Calculated properties

WC gives ordered W0.5Mo0.5N (space group P63/mmc, hexagonal) (+1.5% axial strain along [0001] at fixed cross-section) a N(E) within ~0.2 eV of EF of 0.377 states/eV per atom.
DFT-LDA predicts that a sheet of Ge2PBr has a calculated bandgap of 1.2 eV.
DFT (PBE) predicts that orthorhombic lanthanum scandium oxide ((001) in-plane biaxial strain of -1.2%) has an E(ε) − E(0) of 3.308 meV/atom and an average in-plane normal stress (+ tensile, − compressive) of -3.162 GPa.
TPSS predicts that GeSSe (space group C2, monoclinic) (remark: doubtful: it includes the strain energy of another functional's geometry) has a formation energy of -0.2 eV/atom.
r2SCAN meta-GGA predicts that rutile nickelous fluoride (space group P42/mnm, tetragonal) has a minimum optical phonon frequency ω_min at the Γ point (imaginary modes negative) of 57.97 cm⁻¹.
DFT (PBEsol) gives BaPbHf2O6 (space group Pmm2) a density of 9.354 g/cm^3, a ⟨dNN⟩ of 2.163 Å, a cell parameter a of 4.125 Å, a cell parameter along the b axis of 5.839 Å, a lattice constant c of 5.878 Å and an average nearest-neighbor distance at the 6-coordinate Hf site of 2.073 Å.
DFT (PBE) predicts that a sheet of HfVTe4 (remark: doubtful: it includes the strain energy of another functional's geometry) has a formation energy of -0.5 eV/atom.
r2SCAN meta-GGA predicts that NaAgSe (space group I4/mmm, tetragonal) has a calculated bandgap of 1.9 eV.
WC gives CaMgAsI (space group Pmm2, orthorhombic) (remark: without LO-TO splitting) a top zone-centre optical mode of 343 cm⁻¹.
DFT-LDA predicts that CdMnS2 (space group C2/m, monoclinic) ((001) in-plane biaxial strain of +2%) has a total magnetic moment per atom of 0.0 μB per atom.
DFT (PBEsol) predicts that actinium(III) iodide (AcI3) (space group P63/m, hexagonal) has an ε(0) of 9.
HSE06@PBE predicts that a sheet of Sn2S3Se (remark: doubtful) has an ionization potential of 7.0 eV.